Computed values

According to PBEsol, Rb2NaRhI2Br4 (C2/m) (remark: doubtful: the cell and its end members may not have kept one structure) has a mixing enthalpy with respect to P-3m1 Rb₂NaRhBr₆ and P-3m1 Rb₂NaRhI₆ of -0.807 meV per atom.